Formula & Symmetry & System & Method & Remark & Result \\
\hline
Mo3Si & Pm-3n & free-standing 0.78 nm thick (110) film, 9 atomic layers, both faces Si-terminated, 300 K, current along [001] & PBEsol on rescaled r2SCAN geometries & not checked against measurements & width-normalized ballistic conductance at ΔEF = -0.2 eV 3.90 G₀/nm; width-normalized ballistic conductance at ΔEF = -0.1 eV 5.24 G₀/nm; width-normalized ballistic conductance at ΔEF = +0.1 eV 5.82 G₀/nm; width-normalized ballistic conductance at ΔEF = +0.2 eV 6.39 G₀/nm \\
Cu & Fm-3m & free-standing (111) slab, 0.62 nm thick,, 3 atomic layers, with 9 O atoms/nm² adsorbed in an ordered layer on the top face, 300 K, current along [10-1] & PBEsol on rescaled r2SCAN geometries & not checked against measurements; functionals differ widely on its moments & width-normalized ballistic conductance at ΔEF = -0.2 eV 4.63 G₀/nm; width-normalized ballistic conductance at ΔEF = -0.1 eV 6.11 G₀/nm; width-normalized ballistic conductance at ΔEF = +0.1 eV 4.93 G₀/nm; width-normalized ballistic conductance at ΔEF = +0.2 eV 5.73 G₀/nm \\
Ir & Fm-3m & free-standing (111) slab, 0.67 nm thick,, 3 atomic layers, 300 K, current along [10-1] & r2SCAN & not checked against measurements & width-normalized ballistic conductance at ΔEF = -0.2 eV 18.5 G₀/nm; width-normalized ballistic conductance at ΔEF = -0.1 eV 18.2 G₀/nm; width-normalized ballistic conductance at ΔEF = +0.1 eV 18.0 G₀/nm; width-normalized ballistic conductance at ΔEF = +0.2 eV 17.3 G₀/nm \\
Pt & Fm-3m & free-standing 1.11 nm thick (110) film, 8 atomic layers, 300 K, current along [1-10] & r2SCAN on rescaled PBEsol geometries & not checked against measurements & width-normalized ballistic conductance at ΔEF = -0.2 eV 25.6 G₀/nm; width-normalized ballistic conductance at ΔEF = -0.1 eV 26.8 G₀/nm; width-normalized ballistic conductance at ΔEF = +0.1 eV 23.7 G₀/nm; width-normalized ballistic conductance at ΔEF = +0.2 eV 20.6 G₀/nm \\
Co & P63/mmc & free-standing (10-10) slab, 0.43 nm thick,, 4 atomic layers, both faces Co-terminated and cut 0.71 Å above the next layer, 300 K, current along [1-210] & PBEsol & not checked against measurements & width-normalized ballistic conductance at ΔEF = -0.2 eV 8.18 G₀/nm; width-normalized ballistic conductance at ΔEF = -0.1 eV 7.87 G₀/nm; width-normalized ballistic conductance at ΔEF = +0.1 eV 8.51 G₀/nm; width-normalized ballistic conductance at ΔEF = +0.2 eV 8.25 G₀/nm \\
W & Im-3m & free-standing 4.04 nm thick (110) film, 18 atomic layers, 300 K, current along [001] & RPBE on rescaled r2SCAN geometries & not checked against measurements & ballistic conductance per unit width 49.3 G₀/nm; Sharvin conductance per unit cross section GSh/A 0.938 ×10¹⁵ S/m²; specific ballistic conductance (G/A) divided by its bulk value 1.04; σ/σ_bulk (same constant τ) 0.944 \\
Ru & P63/mmc & free-standing (11-20) slab, 0.95 nm thick,, 7 atomic layers, 300 K, current along [0001] & RPBE on rescaled r2SCAN geometries & not checked against measurements; functionals differ widely on its moments & ballistic conductance per unit width 13.8 G₀/nm; Sharvin conductance per unit cross section GSh/A 1.12 ×10¹⁵ S/m²; specific ballistic conductance (G/A) divided by its bulk value 0.677; σ/σ_bulk (same constant τ) 0.359; percentage of ballistic conductance carried by majority-spin electrons 52 % \\
TiSi2 & Fddd & free-standing 1.98 nm thick (111) film, with a the shortest axis and c the longest, 32 atomic layers, both faces Si-terminated and cut 0.28 Å above the next Si layer, 300 K, current along [1-10] & r2SCAN & not checked against measurements; partly reconstructed from the ideal cut & width-normalized ballistic conductance at ΔEF = -0.2 eV 12.9 G₀/nm; width-normalized ballistic conductance at ΔEF = -0.1 eV 12.3 G₀/nm; width-normalized ballistic conductance at ΔEF = +0.1 eV 9.89 G₀/nm; width-normalized ballistic conductance at ΔEF = +0.2 eV 8.90 G₀/nm \\
Rh & Fm-3m & free-standing (110) slab, 1.75 nm thick,, 13 atomic layers, 300 K, current along [001] & RPBE on rescaled r2SCAN geometries & not checked against measurements; functionals differ widely on its moments & width-normalized ballistic conductance at ΔEF = -0.2 eV 29.3 G₀/nm; width-normalized ballistic conductance at ΔEF = -0.1 eV 32.0 G₀/nm; width-normalized ballistic conductance at ΔEF = +0.1 eV 35.3 G₀/nm; width-normalized ballistic conductance at ΔEF = +0.2 eV 39.9 G₀/nm \\
NiSi & Pnma & free-standing (010) slab, 1.17 nm thick,, 7 atomic layers, with 3.5 N atoms/nm² adsorbed in an ordered layer on the top face, 300 K, current along [100] & RPBE on rescaled r2SCAN geometries & not checked against measurements & ballistic conductance per unit width 6.66 G₀/nm; Sharvin conductance per unit cross section GSh/A 0.435 ×10¹⁵ S/m²; specific ballistic conductance (G/A) divided by its bulk value 0.682; σ/σ_bulk (same constant τ) 0.432; fraction of the adsorbate-free film's ballistic conductance along the same lattice direction 0.746 \\
TaN & P-6m2 & free-standing (0001) slab, 0.72 nm thick,, 5 atomic layers, both faces Ta-terminated, 300 K, current along [11-20] & PBEsol on rescaled r2SCAN geometries & not checked against measurements; functionals differ widely on its moments & width-normalized ballistic conductance at ΔEF = -0.2 eV 9.81 G₀/nm; width-normalized ballistic conductance at ΔEF = -0.1 eV 9.41 G₀/nm; width-normalized ballistic conductance at ΔEF = +0.1 eV 7.05 G₀/nm; width-normalized ballistic conductance at ΔEF = +0.2 eV 5.87 G₀/nm \\
CoSi & P213 & free-standing (100) slab, 1.31 nm thick,, 24 atomic layers, both faces Co/Si-terminated and cut 0.87 Å above the next Co/Si layer, 300 K, current along the more conductive in-plane <100> axis & PBEsol on rescaled r2SCAN geometries & not checked against measurements; functionals differ widely on its moments & ballistic conductance per unit width 4.85 G₀/nm; Sharvin conductance per unit cross section GSh/A 0.286 ×10¹⁵ S/m²; specific ballistic conductance (G/A) divided by its bulk value 3.78; σ/σ_bulk (same constant τ) 3.18 \\
RuAl & Pm-3m & free-standing (100) slab, 0.75 nm thick,, 5 atomic layers, both faces Al-terminated, with 5.6 Cl atoms/nm² adsorbed in an ordered layer on the top face, 300 K, current along [010] & PBEsol on rescaled r2SCAN geometries & not checked against measurements & width-normalized ballistic conductance at ΔEF = -0.2 eV 8.44 G₀/nm; width-normalized ballistic conductance at ΔEF = -0.1 eV 7.37 G₀/nm; width-normalized ballistic conductance at ΔEF = +0.1 eV 4.92 G₀/nm; width-normalized ballistic conductance at ΔEF = +0.2 eV 5.34 G₀/nm \\
CoSi2 & Fm-3m & free-standing (100) slab, 0.71 nm thick,, 5 atomic layers, both faces Si-terminated, with 7.1 F atoms/nm² adsorbed in an ordered layer on the top face, 300 K, current along [011] & RPBE on rescaled r2SCAN geometries & not checked against measurements & width-normalized ballistic conductance at ΔEF = -0.2 eV 7.38 G₀/nm; width-normalized ballistic conductance at ΔEF = -0.1 eV 6.99 G₀/nm; width-normalized ballistic conductance at ΔEF = +0.1 eV 7.65 G₀/nm; width-normalized ballistic conductance at ΔEF = +0.2 eV 7.26 G₀/nm \\
WSi2 & I4/mmm & free-standing (110) slab, 0.68 nm thick,, 3 atomic layers, with 5.6 H atoms/nm² adsorbed in an ordered layer on the top face, 300 K, current along [1-1-1] & RPBE on rescaled r2SCAN geometries & not checked against measurements & width-normalized ballistic conductance at ΔEF = -0.2 eV 6.68 G₀/nm; width-normalized ballistic conductance at ΔEF = -0.1 eV 6.76 G₀/nm; width-normalized ballistic conductance at ΔEF = +0.1 eV 4.34 G₀/nm; width-normalized ballistic conductance at ΔEF = +0.2 eV 4.11 G₀/nm \\
NbAs & I41md & free-standing (001) slab, 0.59 nm thick,, 4 atomic layers, unlike faces with the top one Nb-terminated, with 8.3 O atoms/nm² adsorbed in an ordered layer on the top face, 300 K, current along the less conductive in-plane <100> axis & PBEsol + non-self-consistent spin-orbit coupling on rescaled r2SCAN geometries & not checked against measurements & width-normalized ballistic conductance at ΔEF = -0.2 eV 3.40 G₀/nm; width-normalized ballistic conductance at ΔEF = -0.1 eV 2.94 G₀/nm; width-normalized ballistic conductance at ΔEF = +0.1 eV 3.18 G₀/nm; width-normalized ballistic conductance at ΔEF = +0.2 eV 3.34 G₀/nm \\
Mo & Im-3m & free-standing (110) slab, 1.12 nm thick,, 5 atomic layers, 300 K, current along [001] & r2SCAN & not checked against measurements & width-normalized ballistic conductance at ΔEF = -0.2 eV 19.3 G₀/nm; width-normalized ballistic conductance at ΔEF = -0.1 eV 18.9 G₀/nm; width-normalized ballistic conductance at ΔEF = +0.1 eV 21.9 G₀/nm; width-normalized ballistic conductance at ΔEF = +0.2 eV 24.6 G₀/nm \\
CoAl & Pm-3m & free-standing (110) slab, 0.4 nm thick,, 2 atomic layers, 300 K, current along [1-10] & RPBE on rescaled PBEsol geometries & not checked against measurements; functionals differ widely on its moments & ballistic conductance per unit width 7.39 G₀/nm; Sharvin conductance per unit cross section GSh/A 1.41 ×10¹⁵ S/m²; specific ballistic conductance (G/A) divided by its bulk value 3.37; σ/σ_bulk (same constant τ) 2.70; percentage of ballistic conductance carried by majority-spin electrons 42 % \\
Nb & Im-3m & free-standing (100) slab, 0.5 nm thick,, 3 atomic layers, 300 K, current along [001] & r2SCAN & not checked against measurements & width-normalized ballistic conductance at ΔEF = -0.2 eV 8.48 G₀/nm; width-normalized ballistic conductance at ΔEF = -0.1 eV 8.11 G₀/nm; width-normalized ballistic conductance at ΔEF = +0.1 eV 5.53 G₀/nm; width-normalized ballistic conductance at ΔEF = +0.2 eV 4.06 G₀/nm \\
RuSi & Pm-3m & free-standing 0.44 nm thick (100) film, 3 atomic layers, both faces Si-terminated, 300 K, current along [010] & RPBE on rescaled r2SCAN geometries & not checked against measurements & width-normalized ballistic conductance at ΔEF = -0.2 eV 5.18 G₀/nm; width-normalized ballistic conductance at ΔEF = -0.1 eV 5.03 G₀/nm; width-normalized ballistic conductance at ΔEF = +0.1 eV 5.38 G₀/nm; width-normalized ballistic conductance at ΔEF = +0.2 eV 5.27 G₀/nm \\
Ag & Fm-3m & free-standing (111) slab, 3.08 nm thick,, 13 atomic layers, 300 K, current along [1-21] & PBEsol + non-self-consistent spin-orbit coupling on rescaled r2SCAN geometries & not checked against measurements & ballistic conductance per unit width 33.6 G₀/nm; Sharvin conductance per unit cross section GSh/A 0.857 ×10¹⁵ S/m²; specific ballistic conductance (G/A) divided by its bulk value 0.968; σ/σ_bulk (same constant τ) 0.939 \\
Al3Sc & Pm-3m & free-standing (110) slab, 1.88 nm thick,, 13 atomic layers, both faces Al-terminated, 300 K, current along [1-10] & r2SCAN & not checked against measurements & ballistic conductance per unit width 10.0 G₀/nm; Sharvin conductance per unit cross section GSh/A 0.413 ×10¹⁵ S/m²; specific ballistic conductance (G/A) divided by its bulk value 0.722; σ/σ_bulk (same constant τ) 0.443 \\
Ta & Im-3m & free-standing (110) slab, 2.34 nm thick,, 10 atomic layers, 300 K, current along [1-1-1] & PBEsol + non-self-consistent spin-orbit coupling on rescaled r2SCAN geometries & not checked against measurements & width-normalized ballistic conductance at ΔEF = -0.2 eV 45.7 G₀/nm; width-normalized ballistic conductance at ΔEF = -0.1 eV 44.2 G₀/nm; width-normalized ballistic conductance at ΔEF = +0.1 eV 39.2 G₀/nm; width-normalized ballistic conductance at ΔEF = +0.2 eV 37.3 G₀/nm \\
Os & P63/mmc & free-standing (10-10) slab, 1.9 nm thick,, 16 atomic layers, both faces Os-terminated and cut 0.79 Å above the next layer, 300 K, current along [0001] & PBEsol on rescaled r2SCAN geometries & not checked against measurements; functionals differ widely on its moments & width-normalized ballistic conductance at ΔEF = -0.2 eV 25.9 G₀/nm; width-normalized ballistic conductance at ΔEF = -0.1 eV 24.3 G₀/nm; width-normalized ballistic conductance at ΔEF = +0.1 eV 25.2 G₀/nm; width-normalized ballistic conductance at ΔEF = +0.2 eV 25.3 G₀/nm \\